Computed values

At the r2SCAN level, O_i in monoclinic Ba5Sn2O9 [C2, monoclinic] shows a binding energy of one added O atom of 0.71 eV, a volume that one added O atom takes up of 5.7 Å³ and a change of the cell's net moment with one O atom added of 0.00 μB. At the r2SCAN level, interstitial O in TiRuGe [Pnma] shows a binding energy of one added O atom of 2.18 eV, a volume that one added O atom takes up of 7.5 Å³ and a change of the cell's net moment with one O atom added of 0.00 μB. According to r2SCAN, O_i in hexagonal Hf5Sn4 [P63/mcm, hexagonal] has a binding energy of one added O atom of 3.07 eV, a volume that one added O atom takes up of 13.2 Å³ and a change of the cell's net moment with one O atom added of 0.00 μB. At the r2SCAN+U level, O_i in brownmillerite Ca2MnAlO5 shows a binding energy of one added O atom of -0.66 eV, a volume that one added O atom takes up of 6.5 Å³, a change of the cell's net moment with one O atom added of 0.00 μB and a size of the change of volume on adding one O atom of 6.5 Å³. At the r2SCAN level, O_i in monoclinic NbSb2 [C2/m, monoclinic] shows a binding energy of one added O atom of 1.55 eV, a volume that one added O atom takes up of 9.6 Å³ and a change of the cell's net moment with one O atom added of 0.00 μB. At the r2SCAN level, O_i in FeB-type TiB shows a binding energy of one added O atom of 2.74 eV, a volume that one added O atom takes up of 6.3 Å³ and a change of the cell's net moment with one O atom added of 0.00 μB. According to r2SCAN, O_i in tetragonal Nb5Ge3 [I4/mcm, tetragonal] has a binding energy of one added O atom of 2.38 eV, a volume that one added O atom takes up of 10.6 Å³ and a change of the cell's net moment with one O atom added of 0.00 μB. According to r2SCAN, O_i in orthorhombic Ti2Ge [Pnma, orthorhombic] has a binding energy of one added O atom of 3.93 eV, a volume that one added O atom takes up of 4.5 Å³ and a change of the cell's net moment with one O atom added of 2.84 μB. According to r2SCAN, O_i in A15 Zr3Hg has a binding energy of one added O atom of 4.81 eV, a volume that one added O atom takes up of 10.5 Å³ and a change of the cell's net moment with one O atom added of 0.00 μB. According to r2SCAN+U, O_i in orthorhombic Ba2Ca2LaFe5O13 [Ima2, orthorhombic] has a binding energy of one added O atom of 0.39 eV, a volume that one added O atom takes up of -4.0 Å³, a change of the cell's net moment with one O atom added of 0.78 μB and a size of the change of volume on adding one O atom of 4.0 Å³. According to r2SCAN, O_i in AlB2-type TiB2 has a binding energy of one added O atom of -2.26 eV, a volume that one added O atom takes up of 11.2 Å³ and a change of the cell's net moment with one O atom added of 0.00 μB. At the r2SCAN level, O_i in hexagonal Zr2Pb [P63/mmc, hexagonal] (remark: in a cell of 18 atoms) shows a binding energy of one added O atom of 4.51 eV and a volume that one added O atom takes up of 22.4 Å³. According to r2SCAN, O_i in tetragonal Ti3Os5Ge2 [I4/m, tetragonal] has a binding energy of one added O atom of 0.37 eV, a volume that one added O atom takes up of 9.9 Å³ and a change of the cell's net moment with one O atom added of 0.00 μB. At the r2SCAN level, O_i in B82-Zr2Al [P63/mmc, hexagonal] (remark: in a cell of 18 atoms) shows a binding energy of one added O atom of 4.55 eV and a volume that one added O atom takes up of 3.0 Å³. According to r2SCAN, O_i in tetragonal Zr2Si [I4/mcm, tetragonal] (remark: in a cell of 18 atoms) has a binding energy of one added O atom of 4.43 eV and a volume that one added O atom takes up of 8.0 Å³. According to r2SCAN, O_i in cubic Hf2ReRh [Fm-3m, cubic] has a binding energy of one added O atom of 2.16 eV, a volume that one added O atom takes up of 7.4 Å³ and a change of the cell's net moment with one O atom added of 0.00 μB. At the r2SCAN+U level, interstitial O in CoAs2O4 [P42/mbc] shows a binding energy of one added O atom of 1.03 eV, a volume that one added O atom takes up of 3.3 Å³, a change of the cell's net moment with one O atom added of 0.00 μB and a size of the change of volume on adding one O atom of 3.3 Å³. At the r2SCAN+U level, O_i in rhombohedral BaNi4O8 [R-3m, rhombohedral] shows a binding energy of one added O atom of 0.00 eV, a volume that one added O atom takes up of 2.4 Å³, a change of the cell's net moment with one O atom added of 0.01 μB and a size of the change of volume on adding one O atom of 2.4 Å³. According to r2SCAN, O_i in orthorhombic Ti3B4 [Immm, orthorhombic] has a binding energy of one added O atom of 2.43 eV, a volume that one added O atom takes up of 6.8 Å³ and a change of the cell's net moment with one O atom added of 0.00 μB. At the r2SCAN level, O_i in hexagonal NbSi2 shows a binding energy of one added O atom of 0.43 eV and a volume that one added O atom takes up of 7.5 Å³. According to r2SCAN, O_i in orthorhombic Sr3SnO5 [Imma, orthorhombic] has a binding energy of one added O atom of 0.35 eV, a volume that one added O atom takes up of 9.9 Å³ and a change of the cell's net moment with one O atom added of 0.00 μB. At the r2SCAN level, O_i in cubic Nb6SiSb [Pm-3, cubic] (remark: in a cell of 16 atoms) shows a binding energy of one added O atom of 2.54 eV and a volume that one added O atom takes up of 11.8 Å³. At the r2SCAN level, O_i in monoclinic K16Mo7O29 [Pm, monoclinic] shows a binding energy of one added O atom of 1.13 eV, a volume that one added O atom takes up of -1.6 Å³ and a change of the cell's net moment with one O atom added of 0.00 μB. At the r2SCAN level, O_i in tetragonal NbGe2 [I4/mmm, tetragonal] (remark: in a cell of 15 atoms) shows a binding energy of one added O atom of 0.90 eV and a volume that one added O atom takes up of 11.5 Å³.